When the reaction Ru(C2H5)Cp(CO)2* → Ru(CH3CH)Cp(CO)2* + H* on Ru(10-15) precovered with 11.8 H per nm² (1.69 nm² cell) is calculated with harmonic transition-state theory on rev-vdW-DF2 (remark: this method missed its lab check on clean surfaces' barriers; may be too fast, as any rise to the separated fragments isn't counted), the log10 of the rate constant of the forward reaction in s⁻¹ at 200 °C is 13.0, the log10 of the rate constant of the forward reaction in s⁻¹ at 300 °C is 13.1, the log10 of the rate constant of the forward reaction in s⁻¹ at 400 °C is 13.1 and the log10(reaction probability per collision from the gas) at 300 °C, site blocking by the layer ignored is 0.0.

When cyclo[C(CH$_2$O)CHCHCHCH]_ads → cyclo[C(CH$_2$)CHCHCHCH]_ads + O_ads at the iridium (100) surface is calculated with harmonic transition-state theory on rev-vdW-DF2 (remark: this method missed its lab check on barriers; the barrier may be too low, as DFT didn't follow the whole path), the log10 of the rate constant of the forward reaction in s⁻¹ at 200 °C is 4.5, the log10 of the rate constant of the forward reaction in s⁻¹ at 300 °C is 6.1, the log10 of the rate constant of the forward reaction in s⁻¹ at 400 °C is 7.2 and the log10 of the reverse reaction rate per site in s⁻¹ at unit coverages and 300 °C is 3.3.

When N2H4* → NH2NH* + H* on Mo(321) already carrying 7.2 × 10¹⁴ Cl adatoms/cm² (surface cell area 1.11 nm²) is calculated with harmonic transition-state theory on RPBE//rev-vdW-DF2, the log10 of the rate constant of the forward reaction in s⁻¹ at 200 °C is 4.9, the log10 of the rate constant of the forward reaction in s⁻¹ at 300 °C is 6.3, the log10 of the rate constant of the forward reaction in s⁻¹ at 400 °C is 7.3 and the log10 of the reverse reaction rate per site in s⁻¹ at unit coverages and 300 °C is 3.5.

We ran harmonic transition-state theory on r2SCAN+rVV10//rev-vdW-DF2 on Rh(hfac)(CO)$_2$* → Rh(hfac)(CO)* + CO* on Rh(211) with 5.6 O atoms nm⁻² preadsorbed (1.78 nm² cell, hfac: hexafluoroacetylacetonate) (remark: the same calculation in rev-vdW-DF2 missed its lab check on clean surfaces' barriers; the slab's lower magnetic state isn't used; may be too fast, as any rise to the separated fragments isn't counted) and found that its log10 of the rate constant of the forward reaction in s⁻¹ at 200 °C is 11.0, its log10 of the rate constant of the forward reaction in s⁻¹ at 300 °C is 11.3, its log10 of the rate constant of the forward reaction in s⁻¹ at 400 °C is 11.6 and its log10(reaction probability per collision from the gas) at 300 °C, site blocking by the layer ignored is 0.0.